{"formula": "beta-gallium(II) selenide", "sg": "P63/mmc", "case": "Br_{i}", "xc": "the study of a defect in DD-RSH-CAM (with r2SCAN+rVV10's lattice and size correction)", "DD-RSH-CAM donor transition level below the conduction band minimum [eV]": 0.68, "acceptor charge transition level (CTL) of the defect above EV in DD-RSH-CAM [eV]": 1.71, "DD-RSH-CAM depth of the defect's deepest level from the nearer band edge [eV]": 0.68}
{"formula": "Ca2Co12P7", "sg": "P-6", "xc": "r²SCAN", "total magnetic moment per atom [μB per atom]": 0.36}
{"formula": "CuCd2InSe4", "sg": "I-42m", "xc": "r²SCAN", "volume [A^3/atom]": 26.6}
{"formula": "AgAuSe", "sg": "C2/m", "xc": "r²SCAN", "calculated density [g/cm3]": 9.22, "decomposition energy ΔEd (compound minus competing phases) [meV/atom]": 7, "cohesive energy per atom [eV per atom]": 3.07, "DOS at EF [per eV per atom]": 0.06}
{"formula": "ordered Ta0.25Nb0.75 (210) surface", "sg": "Fm-3m", "xc": "r²SCAN", "surface energy σ [J/m²]": 2.48}
{"formula": "ScSeS", "sg": "P-1", "xc": "HSE", "calculated electronic band gap [eV]": 1.77}
{"formula": "CdAlSbS", "sg": "Pca21", "xc": "HSE", "calculated min. direct gap [eV]": 1.86, "calculated band-gap energy (incl. SOC) [eV]": 1.74}
{"formula": "K2Ca2Si2O7", "sg": "P63/mcm", "xc": "HSE", "calculated electronic band gap [eV]": 4.55}